Calculated properties

formula  system  functional  remark  result
gas-phase ligand exchange Mo(CH2CHCH2)Cp(CO)2 + BH3 → MoHCp(CO)2 + BH2CH2CHCH2  -  r²SCAN-D4//ωB97X-D3(BJ)  not checked against measurements  ΔHr(T = 298 K) 126.1 kJ/mol
gas-phase conversion of ZrCl₄ to Zr(SiH₃)Cl₃ via silylation by SiH₄ with release of HCl  -  ωB97M-V//ωB97X-D3(BJ)  not checked against measurements  ΔHr(T = 298 K) 198.8 kJ/mol; ΔrG(100 °C, 1 bar) 190.3 kJ/mol; ΔrG(200 °C, 1 bar) 188.3 kJ/mol; ΔrG(300 °C, 1 bar) 186.2 kJ/mol; ΔrG(400 °C, 1 bar) 184.0 kJ/mol
vapor-phase conversion of TaF₅ and SiH(CH₃)₃ into TaHF₄ and SiF(CH₃)₃ by exchange of ligands  -  PBE0-D3(BJ)//ωB97X-D3(BJ)  not checked against measurements  ΔHr(T = 298 K) 19.2 kJ/mol
the gas-phase oxidative addition IrCl(CO)2 + H2 → IrH2Cl(CO)2  -  CCSD(T)//ωB97X-D3(BJ)  the same calculation in ωB97M-V missed its lab check on transition metals' reaction enthalpies  ΔHr(T = 298 K) -70.0 kJ/mol
gas-phase ligand exchange Ti(N(CH3)2)2Cl2 + AlH3 → TiH(N(CH3)2)Cl2 + AlH2(N(CH3)2)  -  r²SCAN-D4//ωB97X-D3(BJ)  not checked against measurements  ΔHr(T = 298 K) 34.4 kJ/mol
gas-phase reaction Si(CH3)2(N(CH3)2)2 + Si(OH)(OSiH3)3 → Si(CH3)2(N(CH3)2)(OSi(OSiH3)3) + HN(CH3)2  second reactant: a molecular model of a lone silanol; surface modeled: silica  PW6B95-D3(BJ)//ωB97X-D3(BJ)  not checked against measurements  ΔHr(T = 298 K) -89.8 kJ/mol
the gas-phase reaction SnH3(NHtBu) → SnH2 + tBuNH2  -  CCSD(T)//PBE0-D3(BJ)  not checked against measurements  298 K reaction enthalpy 66.5 kJ/mol
gas-phase reaction Al(N(CH3)2)2(CH3O) → Al(N(CH3)2)2 + CH3O  -  PBE0-D3(BJ)  not checked against measurements  ΔHr(T = 298 K) 448.0 kJ/mol; ΔrS(298 K, 1 bar) 164 J/(mol K)